With the study of a defect (r2SCAN, against HSE06's band edges), we obtain for interstitial Co in bixbyite In2O3 in Ia-3 a defect's formation energy in mid-gap, under the growth that favours it of 0.30 eV and a mid-gap cost of interstitial Co from its element of 0.30 eV.
Calculations on beryllium in an interstitial position (Be_{i}) in orthorhombic Mg2GeSiN4 in Pmn21 with the study of a defect (r2SCAN, against HSE06's band edges) yield a defect's formation energy in mid-gap, under the growth that favours it of 2.88 eV and an interstitial's formation energy in mid-gap, from its element of 1.32 eV.
Calculations on phosphorus in an interstitial position (P_{i}) in M-TaYO4 in C2/c with the study of a defect (r2SCAN, against HSE06's band edges) yield a defect's formation energy in mid-gap, under the growth that favours it of 3.00 eV and an interstitial's formation energy in mid-gap, from its element of 2.75 eV.
Calculations on sodium in an interstitial position (Na_{i}) in monoclinic HgAg2GeTeSe3 in Cm with the study of a defect (r2SCAN+rVV10, against HSE06's band edges) yield a defect's formation energy in mid-gap, under the growth that favours it of 0.68 eV and an interstitial's formation energy in mid-gap, from its element of -1.42 eV.
Calculations on phosphorus on the selenium site (PSe) in tetragonal ordered CdTe0.5Se0.5 in P-4m2 with the study of a defect (r2SCAN+rVV10, against HSE06's band edges) yield a defect's formation energy in mid-gap, under the growth that favours it of 0.72 eV.
With the study of a defect (r2SCAN+rVV10, against HSE06's band edges), we obtain for gold in an interstitial position (Au_{i}) in monoclinic PdSiSe3 in C2/m a defect's formation energy in mid-gap, under the growth that favours it of 0.91 eV and an interstitial's formation energy in mid-gap, from its element of 0.91 eV.
Calculations on sodium in an interstitial position (Na_{i}) in rhombohedral ordered MgTe0.5Se0.5 in R3m with the study of a defect (r2SCAN+rVV10, against HSE06's band edges) yield a defect's formation energy in mid-gap, under the growth that favours it of 0.18 eV and an interstitial's formation energy in mid-gap, from its element of -0.51 eV.
Calculations on Ir on Si's site in SiTeS in P21/c with the study of a defect (r2SCAN+rVV10, against HSE06's band edges) yield a defect's formation energy in mid-gap, under the growth that favours it of 3.41 eV.